- wurtzite AlN(0001) film sandwiched between Ti-terminated TiN(111) electrodes under short-circuit conditions, 8 cation planes thick, rock-salt TiN strained to fit the film, abrupt single-domain model, with 1 N added for each outermost cation at its top interface, polarized toward the top interface: LDA on r2SCAN+rVV10 geometries (remark: not checked against measurements; includes any change in the interface's reconstruction) uncorrected reaction energy for N uptake by the stoichiometric interface from N2 at 0 K -2.94 eV per N added
- wurtzite AlN(0001) thin-film capacitor with its top and bottom Pt(111) electrodes shorted together, 8 cation planes thick, fcc Pt strained to fit the film, abrupt single-domain model, with 1 N added for each outermost cation at its top interface, polarized away from the top interface: PBEsol with a finer k-mesh on r2SCAN+rVV10 geometries (remark: not checked against measurements; an electrode reconstructed; an electrode reconstructed in the reference capacitor; includes any change in the interface's reconstruction) uncorrected reaction energy for N uptake by the stoichiometric interface from N2 at 0 K 1.31 eV per N added
- a shorted capacitor of wurtzite AlN (0001) between Ru(0001) electrodes, 8 cation planes thick, hcp Ru strained to fit the film, abrupt single-domain model, with 1/3 N added for each outermost cation at its top interface, polarized toward the top interface: PBEsol on r2SCAN+rVV10 geometries (remark: not checked against measurements; includes any change in the interface's reconstruction) uncorrected reaction energy for N uptake by the stoichiometric interface from N2 at 0 K -1.07 eV per N added